Simulation summary

r2SCAN meta-GGA run on film of NiSi2 on CdSe(0001) finished: interface energy = 0.97 J/m^2
r2SCAN+rVV10 with HSE06 band edges run on Ir(001) on a NaCl(110) substrate finished: n-type barrier height = 2.78 eV